First-principles data

Calculations on MgN$_2$O$_3$Ta$_2$ in C2/m, no. 12 with r2SCAN yield a heat of formation of -2.2 eV/atom.